crystal & space group & case & theory & softest optical mode frequency at q = 0 (negative if unstable) [cm^-1] \\
\hline
GaBSb$_{2}$ & R3m & - & r²SCAN & 61.14 \\
SnMoS4 & P-6m2 & - & PBE+D3(BJ) & 36.85 \\
Cu$_{2}$HgBr$_{4}$ & I$\bar{4}$2m & - & PET-OMAD-S (machine-learned potential) & 31.85 \\
RuIr$_{2}$Co$_{2}$ & I4/mmm & - & MACE-MPA-0 (machine-learned potential) & 97.65 \\
Fe$_{3}$NiB$_{2}$ & Fmm2 & - & MACE-MPA-0 (machine-learned potential) & 77.18 \\
CuPt-ordered In$_{0.5}$Ga$_{0.5}$As & R3m & +1.5% isotropic strain within the (0001) plane & PBEsol & 47.78 \\
BaAl$_{2}$TiO$_{6}$ & P4/mmm & - & MACE-MPA-0+D3(BJ) (machine-learned potential) & -313.5 \\
CaZnO$_{2}$ & P$\bar{4}$m2 & - & SevenNet-l3i5 (machine-learned potential) & 154.7 \\
B2 AlPd & Pm-3m & +1.6% uniaxial strain along [110] & PET-OMAD-S (machine-learned potential) & 224.2 \\
Sc$_{3}$AlGe & Pm$\bar{3}$m & - & PET-OMat-S (machine-learned potential) & -31.85 \\
SnGeTe2 & R-3m & +3.6% biaxial strain in the (0001) plane, other dimensions held & PBEsol & -76.23 \\
InAlSb2 & P-4m2 & - & MACE-MPA-0+D3(BJ) (machine-learned potential) & 50.45 \\